First-principles data

With HSE06 hybrid DFT, we obtain for Rb2KCu3As2 in R-3m an atomic volume of 27.3 Å^3/atom. With r2SCAN+D3(BJ), we obtain for the (100) surface of VAlO3 in P21/m (19.6 Å film) (remark: not the ground state) a VBM depth below vacuum of 4.99 eV. Calculations on the (11-20) face of Zr₄GeC₂S in P-6m2 (8.4 Å film) with r2SCAN meta-GGA yield a mean nearest-neighbour distance of 2.335 Å, a geometric slab thickness excluding atomic radii of 7.210 Å and a min. internuclear distance of 2.183 Å. With r2SCAN meta-GGA, we obtain for a neutral vanadium monovacancy in MgVGe in P4/nmm (24-atom cell) an average nearest-neighbor outward relaxation at the defect site of -0.015 Å and a largest displacement magnitude among host-lattice atoms of 0.134 Å. Calculations on Hg2Mg4SSe5 in Cm with PET-OMAD-S (machine-learned potential) yield an enthalpy of formation of -0.88 eV atom⁻¹. With HSE06 hybrid DFT, we obtain for Sc₄TeSe₅ in C2 an enthalpy of formation of -1.82 eV atom⁻¹. Calculations on a N substitutional on C in Hf₄ZrC₄ in I4/m (1 in 16) with HSE06 hybrid DFT (remark: doubtful: it includes the strain energy of another functional's geometry) yield a ΔE_sub of -1.76 eV. With DFT (PBEsol), we obtain for a (100) film of ScMnSi (about 8 Å thick (on the ordered crystal's own axes), with Fe for the outermost Mn) an electronic density of states near the Fermi level (within about 0.2 eV) of 0.798 states/eV per atom, a spin polarization around the Fermi energy of -11.98 % and a largest local magnetic moment (spin contribution) of 1.906 μB.